Computed values

transition state of the gas-phase protolysis MoHCp(CO)3 + HCOOH → MoH(HCOO)(CO)3 + CpH, on the singlet surface by ωB97X-D3(BJ) -> abs(ν$_{imag}$) 1360 1/cm, net charge of the first reactant fragment from Hirshfeld population analysis 0.13 e
the gas-phase oxidative addition Ir(Me-amd)(CO)2 + N2H4 → Ir(Me-amd)(NH2)2(CO)2, Me-amd: N,N'-dimethylacetamidinate by transition-state theory with Eckart tunneling on PW6B95-D3(BJ)//ωB97X-D3(BJ) (remark: the same calculation in ωB97M-V missed its lab check on rates; spin-contaminated; may be far slower at low pressure) -> log10 k at 100 °C (high-pressure limit, k in cm³ molecule⁻¹ s⁻¹) -43.6, log10 k at 200 °C (high-pressure limit, k in cm³ molecule⁻¹ s⁻¹) -37.6, log10 k at 300 °C (high-pressure limit, k in cm³ molecule⁻¹ s⁻¹) -33.7, log10 k at 400 °C (high-pressure limit, k in cm³ molecule⁻¹ s⁻¹) -30.8
Ni$_2$Si (Pnma, No. 62), manganese dopant on a nickel site ($\mathrm{Mn_{Ni}}$), lowest-energy inequivalent site by PBEsol on r²SCAN geometries (remark: not checked against measurements) -> heat of solution of manganese (references: bulk Mn and bulk Ni) 0.80 eV
pristine Au(111), Cl atom (bonded to 3 Au of the surface) of the adsorbed product of the step MoCl5 → MoCl4* + Cl*, θ = 0.86 nm⁻² by PBEsol ΔSCF on r²SCAN+rVV10 geometries (remark: its lab check passed, but had no case like this; the real surface's full reconstruction is left out; the product may have lower forms) -> Cl 2p3/2 core-level binding energy relative to E$_F$ (calibrated against one experimental peak) 197.53 eV
fluorinated (001) surface of monoclinic HfO$_2$ with a bridging F coverage of 7.6 nm⁻², N atom (bonded to 2 H and C, and to Hf of the surface; donating an H bond to O) of intact adsorbed aniline, θ = 0.95 nm⁻² by r²SCAN+rVV10 (remark: one of several forms of this termination; the surface is metastable, as it has a lower form) -> d_N-H 1.02 Å, d_N-C 1.44 Å, N(adsorbate)-Hf(surface) bond distance 2.39 Å, H···O distance of the donated hydrogen bond 2.25 Å, Δz above the uppermost heavy atom of the adsorbate-free surface 1.1 Å
amorphous In-Ga-Zn-O (In:Ga:Zn = 2:1:2), Ga atom (bonded to 4 O; 3.81 Å from the defect) at an O vacancy with one H 2.1 Å away (charge -1; as H on metal; the missing O was bonded to 3 In and 1 Zn; the metals nearest to the vacant site are Zn at 1.7 Å, In at 1.7 Å, In at 2.1 Å, In at 2.6 Å and Zn at 3.6 Å) by HSE06 on r²SCAN geometries (remark: such values missed their lab check; a learned potential made the glass; it may ionize in a larger cell; metals trap two of the electrons, and in HSE06 such forms are almost never as stable as charge +1) -> ⁷¹Ga quadrupole coupling constant (C_Q) -16.7 MHz
outward diffusion of B at the stepped Ru(10-15) surface, 1.0 B atoms/nm², from its most stable site up to 2.15 Å deep to that on the surface by RPBE on rescaled rev-vdW-DF2 geometries (remark: not checked against measurements; the highest saddle may be that of a move along the surface; the saddle leads to a state with a displaced host atom) -> E$_a$ (overall, without ZPE) 0.74 eV
unmodified ZrO$_2$(001) in the monoclinic phase, ordered monolayer of the alcohol C10H5F17O (R-OH → RO* + H*, R = 1H,1H,2H,2H-perfluorodecyl, H* on a surface anion), molecular coverage 2.48 nm⁻², 2 per periodic cell by r²SCAN+rVV10 on rev-vdW-DF2 geometries (remark: this kind of calculation missed its lab check; such changes were mostly too negative; the surface may rebuild to a lower form) -> coating-induced vacuum level shift without band bending -0.43 eV
otherwise clean (110)-oriented InAs surface, reaction SH* → S* + H* (decomposition of an adsorbed fragment; the group's H moves to a surface As atom that is three or more bonds from its site, and its S atom bonds to a surface In atom that is two bonds from its site) at two bonded surface atoms (In-SH and As-H), surface cell area 1.57 nm² by ωB97M-V//r²SCAN+rVV10 (remark: not checked against measurements) -> E$_{rxn}$ 1.14 eV, reaction energy for forming the product at the most favorable site found 0.90 eV
near-interface O vacancy at SiO$_2$ on fully relaxed Si$_{0.25}$Ge$_{0.75}$(001), 0.3 Å from interface 1 in a-SiO$_2$, coordinated by 2 Si by HISS (remark: one site in one model; shallow levels aren't counted) -> stable charge state q for E$_F$ anywhere in the Si$_{0.25}$Ge$_{0.75}$ band gap 0.00 e
first transition state in the aqueous oxidation of the Si-Ge bond of Si(OH)F2-GeH3 (a cluster model of SiGe) by peracetic acid, 3 further explicit waters, etchant at 1 mol/L, multistep oxidation; at this point: Si-O forms and H transfer by B3LYP-D4/C-PCM -> Si–Ge distance to the leaving group 2.382 Å, magnitude of the unstable-mode frequency 117 1/cm, Si···O distance for the bond being formed 2.227 Å, angle between the forming bond and the leaving-group bond 85 °
bare (100) face of diamond, reconstructed 2×1 with symmetric dimers, surface C atom (bonded to 3 C, and to C of the adsorbate; 0.2 Å above the adsorbate-free surface's top heavy atom) beside reacted SiMe3(NMe2) (split into C4H12NSi (on C) and CH3 (on C)), θ = 0.99 nm⁻² by HSE06 ΔSCF on r²SCAN+rVV10 geometries (remark: its lab check passed, but had no case like this; other products may be lower) -> C 1s core-level binding energy (CLBE, from the surface's pre-adsorption vacuum level, aligned to one measured peak) 290.78 eV, C 1s chemical shift referenced to the substrate's own C 1s line -0.22 eV